Calculated properties

1. gas-phase protolysis Ru(CH3)Cp(CO)2 + HBr → RuCpBr(CO)2 + CH4: ωB97M-V//ωB97X-D3(BJ) (remark: this method missed its lab check on transition metals' reaction enthalpies) enthalpy change of the reaction at 298 K -129.3 kJ mol⁻¹, reaction Gibbs energy Δ_rG at 100 °C and 1 bar -127.3 kJ mol⁻¹, reaction Gibbs energy Δ_rG at 200 °C and 1 bar -126.3 kJ mol⁻¹, reaction Gibbs energy Δ_rG at 300 °C and 1 bar -124.9 kJ mol⁻¹, reaction Gibbs energy Δ_rG at 400 °C and 1 bar -123.4 kJ mol⁻¹
2. amorphous In-Ga-Zn oxide (In:Ga:Zn = 2:1:3), O atom (bonded to 1 In, 1 Ga and 2 Zn; 2.70 Å from the defect) at an O vacancy holding one H (charge +1; as H on metal; the missing O was bonded to 3 In and 1 Zn; nearest metals In at 2.0 Å, Zn at 2.3 Å, In at 2.4 Å, In at 2.5 Å and Zn at 2.8 Å): HSE06 on r2SCAN geometries (remark: such values missed their lab check; a learned potential made the glass) ¹⁷O quadrupole coupling constant (C_Q) 2.01 MHz
3. α-cristobalite SiO₂(101) surface with a single-silanol density of 4.9 nm⁻², reaction O-Mn(EtCp)* + NH3 → O-Mn(NH2)* + EtCpH (co-reactant's ligand exchange; following O-H* + Mn(EtCp)2 → O-Mn(EtCp)* + EtCpH; the grafted Mn is bonded to one O and one OH of the surface), 1.63 nm² slab cell: rev-vdW-DF2//r2SCAN+rVV10 (remark: r2SCAN+rVV10 missed its lab check on barriers; a lower path may exist) activation energy from the adsorbed state 1.28 eV, transition-state energy relative to the separated reactants 0.45 eV
4. Ag/Ir(110) (single adatom): r2SCAN+rVV10 (remark: this method missed its lab check on barriers; the program warned about an electronic state; the slab's magnetism may be an artefact) adatom migration barrier for hopping in the most favourable direction 0.463 eV, second-lowest directional hopping barrier for surface diffusion 0.971 eV, adatom–substrate atom exchange barrier 1.347 eV
5. F-terminated amorphous HfO₂ (6.7 F nm⁻²), surface Hf atom (bonded to 5 O, F and H; 3.4 Å below the adsorbate-free surface's top heavy atom) beside intact adsorbed SiHMe3, surface concentration Γ = 0.84 nm⁻²: HSE06 ΔSCF on r2SCAN+rVV10 geometries (remark: its lab check passed, but had no case like this; one small patch, and a learned potential made the glass; the surface is metastable, as it has a lower form; less sure for a transition metal in a compound) binding energy offset of the hafnium 4f7/2 photoemission peak from the substrate's own peak 0.64 eV
6. reaction Ni(CH3NC(CH3)NCH2)(Me-amd)* → Ni(Me-amd)* + CH3NC(CH3)NCH2* on Al-terminated NiAl(100), Me-amd: N,N'-dimethylacetamidinate: harmonic transition-state theory on rev-vdW-DF2 (remark: this method missed its lab check on barriers; an earlier saddle may be higher) decadic logarithm of the forward rate coefficient in s⁻¹ at 200 °C 2.7, decadic logarithm of the forward rate coefficient in s⁻¹ at 300 °C 4.3, decadic logarithm of the forward rate coefficient in s⁻¹ at 400 °C 5.5, log10(k_rev/s⁻¹) at 300 °C, per site at unit coverages 0.0
7. bare GaN(101̄0) slab, etch step PF3(g) → F (on 1 Ga) + PF2 (on 1 Ga and 1 N), with the surface's Ga-N formed, and Ga-N parted (PF3 breaking its P-F bond), periodic slab with a lateral area of 0.99 nm²: r2SCAN+rVV10 (remark: not checked against measurements; the path starts from an adduct; the saddle covers only a later part of the step) activation energy from the adsorbed state 0.02 eV, transition-state energy relative to the separated reactants -0.77 eV, effective barrier (largest energy rise from an earlier to a later state along the pathway) 0.02 eV
8. amorphous SiOₓ with x = 1.75 (modelled as Si40O70), reaction Si-O + HCl → Si-Cl + H-O of one molecule with one Si-O bond, at one 1.62 Å bond picked as typical, with the attacked Si bonded to 4 O, and the leaving O to 2 Si at an angle of 127° to the bond: r2SCAN on r2SCAN+rVV10 geometries (remark: the same calculation in r2SCAN+rVV10 missed its lab check on reaction energies; the glass is a bond-switching model) reaction energy ΔE referenced to the isolated molecule and the bare glass, negative if favorable 1.44 eV
9. hexagonal V₂AlC (P6₃/mmc, #194), MAX phase, tensile loading along [101̄0] under uniaxial-stress conditions: DFT-r2SCAN relative change in volume ΔV/V_0 under 1% tensile strain 0.6 %, relative change in volume ΔV/V_0 under 2.5% tensile strain 1.4 %, relative change in volume ΔV/V_0 under 5% tensile strain 2.9 %, relative change in volume ΔV/V_0 under 7.5% tensile strain 4.3 %, relative change in volume ΔV/V_0 under 10% tensile strain 5.7 %, relative change in volume ΔV/V_0 under 12.5% tensile strain 7.0 %
10. Ag_Rh at the Σ3 (112)[11̄0] STGB in CsCl-type RhAl, solute coverage of one atom per 0.87 nm²: RPBE (remark: not checked against measurements) ΔE_seg for the lowest-energy segregation site, bulk RhAl substitutional reference (negative = attractive) -0.90 eV
11. initially bare Si(100), with buckled dimers (p(2×2)), then modified (added F: 5.1 per nm²), recoil ejection of SiF from the surface, kick along the outward normal to the group SiF as a whole, which has 3 Si-Si bonds to the surface and whose Si lies 1.51 Å below the highest atom, 1.18 nm² cell at 0 K: RPBE on r2SCAN geometries (remark: the same calculation in r2SCAN missed its lab check on differences between elements' cohesive energies) energy cost of removing a neutral SiF group with both fragment and surface held rigid 5.35 eV
12. Si-N bond cleavage in Si(NHSiH₃)₂(OH)-NHSiH₃ (silicon nitride cluster model) by HO₂⁻ in water, O-O bond of HO₂⁻ retained, 3 additional explicit H₂O, etchant at 1 mol L⁻¹, associative reaction path: ωB97M-V/SMD//B3LYP-D4 (remark: this method missed its lab check; in ωB97M-V/SMD it lies below a neighboring minimum, so is no barrier from that side) Gibbs free energy change from the isolated reactants to transition state 3 (silicon–nitrogen bond scission) at 25 °C 27.2 kJ mol⁻¹
13. hexagonal NbSi₂ (P6₂22, #180), Au interstitial migration: optB86b-vdW on r2SCAN geometries (remark: not checked against measurements) E_m (3D) 1.05 eV, formation energy of the highest transition state for Au migration, referenced to bulk Au 4.99 eV
14. orthorhombic NiSi (Pnma, #62), Sb interstitial (Sbᵢ): DFT-r2SCAN (remark: not checked against measurements; it pushes an atom of Si off its site) E_sol(Sb) vs. bulk Sb 4.81 eV
15. interfacial diffusion of Ti at the Rh(111)/TaN(0001) coincidence interface with Ta-terminated WC-type TaN, domain-matched at 16:13 surface unit cells, 13.9° twist, TaN carrying strains of 1.5% and 1.5%: DFT-PBEsol (remark: the same calculation in r2SCAN missed its lab check; an idealized interface) Q along [1̄01] (formation + migration) 3.34 eV, Q along [12̄1] (formation + migration) 3.34 eV, activation energy in the easiest direction minus the bulk value -0.73 eV, ΔQ + E_seg for the direction of lowest activation energy, with ΔQ = Q_gb − Q_bulk -0.60 eV
16. BN, recoil event initiated on the nitrogen sublattice, hexagonal BN structure, atom with 3 B neighbours, 192 atoms at 0 K, lattice from r2SCAN+rVV10, recoil direction [0.76 -1 0.24 -0.22] (24° from a bond), passing 0.6 Å from the B atom 1.3 Å along the path, one run with a 32.6 eV recoil: DFT-r2SCAN (remark: not checked against measurements) stored defect energy after relaxation 9.32 eV